Simulation summary

Calculations on the (001) surface of PtNi2 in I41/amd (16.5 Å film) with GGA-PBEsol yield a workfunction of 5.41 eV.
With SevenNet-0 (machine-learned potential), we obtain for Fe3PdPt3Ni2 in Cm a bulk modulus K of 195 GPa.
With GGA-PBEsol, we obtain for a (010)-oriented BaS2 surface in C2/c (7.0 Å thick film) a surface energy γ of 0.67 J/m².
With rev-vdW-DF2, we obtain for a (001)-oriented Pd8AuSn2 surface in Immm (17.9 Å thick film) a density of states within about 0.2 eV of the Fermi energy of 0.488 states/eV per atom.
With r²SCAN, we obtain for MgCd2STeSe in C2/c (remark: doubtful) a hole eff. mass (directional harmonic avg.) of 0.410 m0.
Calculations on Hf4IrAu in P4/mmm with r²SCAN+SOC yield a density of states within about 0.4 eV of the Fermi energy of 0.528 states/eV per atom.
With r²SCAN, we obtain for the (110) surface of MnFeAs in F-43m (5.7 Å film) (remark: doubtful) a density of states within about 0.2 eV of the Fermi energy of 0.573 states/eV per atom, a spin polarisation in the vicinity of the Fermi level of 16.51 % and a largest local magnetic moment (spin contribution) of 4.010 μB.
Calculations on a (110)-oriented Ba3LaAg4 surface in P4/mmm (13.9 Å thick film) with optB88-vdW yield a workfunction of 1.60 eV.
With r²SCAN, we obtain for a B-on-C substitution (4-fold site) in GeSi3C3Sn in Amm2 (site fraction 1/12) a density of states within about 0.4 eV of the Fermi energy of 0.060 states/eV per atom.
Calculations on KRbCoF6 in F-43m with TM (remark: doubtful) yield an enthalpy of formation of -2.40 eV per atom.
Calculations on Sn substituting for Ge in Y5Ge3C in P63/mcm (8.33% Sn) with HSE06 yield a density of states within about 0.4 eV of the Fermi energy of 0.362 states/eV per atom.
Calculations on Sn3Cd2S5 in C2/m with MS-PBEl (remark: doubtful: it includes the strain energy of another functional's geometry) yield an enthalpy of formation of -0.34 eV per atom.